Computed values

As1 C2 Hf4 In1 (P-6m2), (11-20)-oriented surface, 8.3 Å film by r2SCAN+SOC → E_vac − EF 3.63 eV
rock-salt ScS, Li_Sc defect, 25% Li by DFT (LDA) → DOS within ~0.4 eV of EF 0.269 states/eV per atom